Simulation summary

- ScInSn (F-43m): GGA-PBEsol DOS near E_F (about ±0.2 eV) 0.966 states/eV per atom, average electron speed at the Fermi level 4.109 10⁵ m/s
- Ag₃Cu₃Sn₂ (R3m, #160): PW91 DOS near E_F (about ±0.2 eV) 0.237 states/eV per atom
- SrSnSi2 (P4/mmm), at 0.5 GPa: GGA-PBE DOS near E_F (about ±0.2 eV) 0.400 states/eV per atom
- ordered NiGe₀.₅Si₀.₅ (Pmc2₁, #26), using the Pt₂GeSi cell parameters: GGA-PBEsol DOS near E_F (about ±0.2 eV) 0.389 states/eV per atom
- TiGa (P4/nmm, #129), using the TiAl cell parameters: SCAN DOS near E_F (about ±0.2 eV) 0.884 states/eV per atom, average electron speed at the Fermi level 2.707 10⁵ m/s
- Ba₃Al₂Si₂ (Immm, #71), under biaxial strain of -1.5% in the (100) plane: r²SCAN DOS near E_F (about ±0.2 eV) 0.400 states/eV per atom, elastic strain energy 4.082 meV atom⁻¹, half-trace of the in-plane stress tensor (compression negative) -1.355 GPa
- WMo (R-3m), at 12 GPa: GGA-PBE DOS near E_F (about ±0.2 eV) 0.758 states/eV per atom, average electron speed at the Fermi level 6.876 10⁵ m/s
- Mn₂NiHgAl₄ (Pmmm, #47), using the Mn₂NiZnAl₄ cell parameters: GGA-PBEsol DOS near E_F (about ±0.2 eV) 0.533 states/eV per atom, electron spin polarization in an energy window around E_F -29.64 %, largest atomic spin magnetic moment 2.188 Bohr magnetons
- TiCo₂Ni (P4/mmm, #123): optB88-vdW DOS near E_F (about ±0.2 eV) 1.024 states/eV per atom, average electron speed at the Fermi level 2.308 10⁵ m/s, electron spin polarization in an energy window around E_F -43.45 %, largest atomic spin magnetic moment 0.787 Bohr magnetons
- Sr2NbTiO6 (P4/mmm): PW91 DOS near E_F (about ±0.2 eV) 0.212 states/eV per atom
- TaIrCo2 (P4/mmm): DFT-LDA DOS near E_F (about ±0.2 eV) 0.876 states/eV per atom, average electron speed at the Fermi level 2.943 10⁵ m/s
- Al₄NPAs₂ (Pmm2, #25): DFT-LDA DOS near E_F (about ±0.2 eV) 0.205 states/eV per atom
- Pt₃Cd₃Ga₂ (Pmm2, #25), +0.8% uniaxial strain parallel to [001]: r2SCAN+rVV10 DOS near E_F (about ±0.2 eV) 0.308 states/eV per atom
- InB₃N₂As₂ (P3m1, #156), using the GaB₃N₂As₂ cell parameters: DFT-LDA DOS near E_F (about ±0.2 eV) 0.182 states/eV per atom
- WHfTe₄ (P3m1, #156), at p = 2 GPa: rev-vdW-DF2 DOS near E_F (about ±0.2 eV) 0.354 states/eV per atom
- NaCl-type TiB: GGA-PBEsol DOS near E_F (about ±0.2 eV) 0.595 states/eV per atom, average electron speed at the Fermi level 5.776 10⁵ m/s, Voigt–Reuss–Hill shear modulus 83.75 GPa, E_Hill 218.2 GPa, elastic modulus C11 442.6 GPa, elastic modulus C12 55.19 GPa; vs lab value: TiB (phase not stated): Young's modulus 371 GPa (reinforcing phase in titanium alloy)